[r2SCAN] monoclinic Au5 Cu2 Zn5 in C2/m, no. 12: mean atomic volume = 15.0 Å3/atom
[r2SCAN+rVV10] monoclinic Ag1 Rb1 S1 Se2 Zr1 in P21/m, no. 11: mean atomic volume = 25.6 Å3/atom
[r2SCAN] orthorhombic Co1 Rh1 Y2 in Amm2, no. 38: mean atomic volume = 21.2 Å3/atom
[r2SCAN] orthorhombic As2 Ca3 In1 N1 in Immm, no. 71: mean atomic volume = 22.0 Å3/atom
[r2SCAN] tetragonal Au3 Ir1 Sn4 Sr2 in P-4m2, no. 115: mean atomic volume = 24.4 Å3/atom
[r2SCAN] tetragonal Cr1 Hf2 Pt9 in P4/mmm, no. 123: mean atomic volume = 15.7 Å3/atom
[r2SCAN] tetragonal Cm2ReO5 in I4/m, no. 87: mean atomic volume = 14.2 Å3/atom
[r2SCAN] monoclinic Pa1 Pd1 S3 in P21/c, no. 14: mean atomic volume = 22.3 Å3/atom